Calculated properties

formula; system; theory; remark; result
theta-aluminum(III) oxide; Si–Si defect pair (Si_Al–Si_Al), charge +1, spin 1/2, on the Al site with 4 O at a mean 1.77 Å and the Al site with 4 O at a mean 1.77 Å, about Cs symmetry, nucleus: O with 2 Si at 1.73 Å and 1 Al at 1.88 Å, 1.73 Å from the atom with the most spin; HSE06; this charge is never the stable one; net p spin on the atom (in its PAW sphere) 0.081 electrons
W segregated to the Σ17 (530)[001] symmetrical tilt grain boundary in body-centered cubic Mo; substitutional solute on the Mo site, 3.46 atoms nm⁻²; r2SCAN; the solute's site lies off the boundary plane; "shortest W-Mo distance 2.68 Å; shortest W-W distance 3.15 Å; Bader charge of the W solute -0.11 e; expansion normal to the boundary, relative to the clean one 0.01 Å"
near-interface As dangling bond back-bonded to one Al, one Ga and one In in Al2O3/As-terminated In0.5Ga0.5As(001); 1.0 Å into the In0.5Ga0.5As from interface 2, the lower As-terminated (001) face of In0.5Ga0.5As against Al2O3, total charge 0, reaction: As-H + HCl → As-Cl + H2; RPBE; "one path at one site in one model; an end point may not be fully relaxed; more than one step, with one saddle converged; the path dips below its end; not checked against measurements"; reverse barrier 0.94 eV
fluorinated silica glass (SiOF) at 7 at.% F (simulated as Si36F8O68); reaction Si-O + H2S → Si-SH + H-O of one molecule with one Si-O bond, for one representative 1.62 Å Si–O bond, attacked Si coordinated by 4 O, leaving O by 2 Si, Si–O–Si angle 142°; r2SCAN+rVV10; "barely checked against measurements; the glass is a bond-switching model; probably about 0.2 eV too low, to judge by coupled cluster on molecules"; "transition-state energy (relative to the free gas and the empty glass) 2.18 eV; activation barrier (from the molecule's lowest state beside the bond) 2.67 eV"
amorphous LaAlO3 network; reaction Al-O + H2O → Al-OH + H-O of one molecule with one Al-O bond, for a representative 1.78 Å bond between the Al under attack (bound to 4 O) and the leaving-group O (bound to 2 Al and 1 La, at 114° and 122° to the bond); PBE0-D3(BJ) on r2SCAN+rVV10 geometries; a learned potential made the glass; "calculated gap of the cell at Γ (before the molecule comes) 5.87 eV; calculated gap of the cell at Γ (with the molecule beside it, before it reacts) 5.88 eV; calculated gap of the cell at Γ (at the transition state) 5.84 eV; calculated gap of the cell at Γ (in the product) 5.81 eV"
amorphous In-Ga-Zn oxide (In:Ga:Zn = 1:2:1); "O atom (bonded to 1 In and 2 Ga; 2.07 Å from the defect) at an O vacancy (charge +2; the missing O was bonded to 1 In and 3 Ga; nearest metals In at 2.0 Å, Ga at 2.3 Å, Ga at 2.3 Å, Ga at 2.6 Å and Ga at 3.4 Å)"; LAK on r2SCAN geometries; "such values missed their lab check; a learned potential made the glass; includes a lasting rearrangement of the glass"; quadrupole coupling C_Q of ¹⁷O 5.51 MHz
the aqueous cleavage of the Si-O bond of Si(OH)3-OSiH3 (a cluster model of SiO2) by acid hydrolysis with H3O⁺; 6 further explicit waters, etchant at 1 mol/L, associative path; ωB97M-V/SMD//B3LYP-D4; "this method missed its lab check; probably too high, as the hydronium must stay beside the bond"; "Gibbs energy of the reactant complex relative to the separated reactants (25 °C) 19.3 kJ/mol; Gibbs energy of the first transition state relative to the separated reactants (Si-O forms, 25 °C) 59.0 kJ/mol; Gibbs energy of the intermediate relative to the separated reactants (adduct, 25 °C) 54.9 kJ/mol; Gibbs energy of the second transition state relative to the separated reactants (Si-O breaks and 2 H transfers, 25 °C) 72.9 kJ/mol; Gibbs energy of the product complex relative to the separated reactants (25 °C) 36.6 kJ/mol"
interstitial O in amorphous Ga-Zn oxide (Ga:Zn = 1:5); charge -2, as an oxide ion, with O bonded to Ga at 1.94 Å, Zn at 1.94 Å, Zn at 1.96 Å, Zn at 2.27 Å; r2SCAN; a learned potential made the glass; "highest harmonic wavenumber of the defect's atoms, with the host held 543 cm-1; Bader charge of that O -1.32 e"